Computed values

monoclinic AgCr(SO4)2 (space group C2/m) | HSE06 | calculated Eg 4.19 eV
monoclinic Na2BaThF8 (space group C2) | HSE06 | calculated Eg 8.91 eV
tetragonal Cr3Pd12Zn (space group P4/mmm) | r2SCAN | calculated Eg 0.00 eV
BaLaPdS3 (space group Cmcm) | HSE06 | calculated Eg 0.00 eV